Computed values

rutile germania, Pd-for-Ge substitution (Pd<sub>Ge</sub>), spin-polarized, total moment 0 μB at charge state 0 and 1 μB at charge state -1; HSE06 + one-dimensional multiphonon theory (remark: such values missed their lab check badly, and real capture can be far faster); electron capture cross-section σ<sub>n</sub> at 300 K via direct multiphonon emission, defect charge q = 0 before capture: 1.4e-15 cm²; electron capture cross-section σ<sub>n</sub> at 150 K via direct multiphonon emission, defect charge q = 0 before capture: 2.1e-15 cm²; electron capture cross-section σ<sub>n</sub> at 450 K via direct multiphonon emission, defect charge q = 0 before capture: 1.1e-15 cm²; direct multiphonon electron capture coefficient at 300 K for the defect in charge state 0: 3.1e-08 cm³/s; activation energy of the electron capture cross-section near 300 K, charge state 0: -0.02 eV
Ti(CH<sub>3</sub>)Cl<sub>3</sub> on Si-terminated C54 TiSi<sub>2</sub>(111) with 17.6 preadsorbed H atoms per nm², slab cell with a surface area of 1.36 nm²; r2SCAN+rVV10//rev-vdW-DF2 (remark: the same calculation in rev-vdW-DF2 missed its lab check on clean surfaces; the surface itself rearranges; the layer rearranges into a higher form than its reference, and a lower one may exist; it may split as it lands; an adsorbed state may be short-lived; the layer has a lower arrangement that the search missed; the search may have missed a lower arrangement of the layer; may include a further rebuilding of the surface); ΔΔE_ads vs. clean surface (positive = weaker binding): 0.27 eV
amorphous HfOF<sub>2</sub> model, reaction Hf(C2H5)3* + F* → Hf vacancy + HfF(C2H5)3(g) at a top Hf atom (originally bonded to 6 F), 1.39 nm² slab cell; RPBE//r2SCAN+rVV10 (remark: not checked against measurements; one site of one small amorphous model); desorption energy of the volatile etch product: -0.35 eV
Co(CO)<sub>3</sub>(NO)* → Co(CO)<sub>3</sub>* + NO* step on a mixed Al/Co-terminated CoAl(110) slab carrying 3.3 co-adsorbed C<sub>2</sub>H<sub>5</sub> per nm², slab cell with a surface area of 0.91 nm²; harmonic transition-state theory on r2SCAN+rVV10//rev-vdW-DF2 (remark: the same calculation in rev-vdW-DF2 missed its lab check on clean surfaces' barriers; the energy of spin polarization is rev-vdW-DF2's; the barrier may be too high, as the path starts above the reactants' lowest state; the program warned about an electronic state; the slab's lower magnetic state isn't used; may be too fast, as any rise to the separated fragments isn't counted); log10(k<sub>f</sub>/s⁻¹) at 200 °C: 1.3; log10(k<sub>f</sub>/s⁻¹) at 300 °C: 3.4; log10(k<sub>f</sub>/s⁻¹) at 400 °C: 4.9